Computed values

Compound; Symmetry; Case; Method; Remark; Result
Ti2Ni3Cu3; R32; neutral B interstitial, 32-atom cell, from the pure elements; OFR2; doubtful: it includes the strain energy of another functional's geometry; formation energy 0.64 eV
Br6 Mn1 Sn1 Tl2; R-3, #148; -; DFT-LDA; doubtful: it includes the strain energy of another functional's geometry; formation energy -0.91 eV/atom
As1 Cs3; P6₃cm, #185; -; hybrid DFT (HSE06); -; "calculated widest gap near the Fermi level 0.516 eV; calculated gap between filled and empty levels 0.516 eV"
Mo1 N1 Ta1; Cm, #8; -; DFT (r2SCAN); -; "lattice constant a 5.080 Å; lattice constant b 2.934 Å; lattice constant c 5.366 Å; density 12.73 g/cm³; mean distance to the nearest neighbour 2.154 Å; β of the conventional cell 108.3 °"
Mn1 Pt9 Sc2; P4/mmm, #123; neutral point defect Oᵢ, 24-atom cell; HSEsol; -; "net spin moment of the cell 11.19 μB; largest spin moment on one atom 4.287 μB"
Ti3Sb; I4/mcm; (101) surface, 4.6 Å film; DFT-LDA; -; density of states within about 0.2 eV of the Fermi level 1.140 states/eV per atom
(11-20) C1 Ta1 Ti1 Zn1 surface; R3m, #160; 4.6 Å film; DFT (r2SCAN); -; "mean distance to the nearest neighbour 2.176 Å; distance between the film's outermost nuclei 3.146 Å; shortest distance between two atoms 2.006 Å"
Pt2 Rh5; I4/mmm, #139; -; PET-OMat-S (machine-learned potential); -; volume 14.5 Å³/atom
V3Mo; Fm-3m; (110) surface, 6.4 Å film; hybrid DFT (HSE06); doubtful: it includes the strain energy of another functional's geometry; surface energy 2.87 J/m2
α-Mg₂C₃; -; point defect Ni_C (2-fold site), 1 in 24; DFT-LDA; doubtful: it includes the strain energy of another functional's geometry; substitution energy 3.50 eV
Ga3 Gd1 Pd2; P6/mmm, #191; -; DFT (PBEsol); -; "transverse speed of sound in a polycrystal 2.519 km/s; elastic Debye temperature 324.7 K"
Bi1 Cl1 Se1; Pnma, #62; -; DFT (r2SCAN); -; hole mass (harmonic mean over directions) 1.521 m_e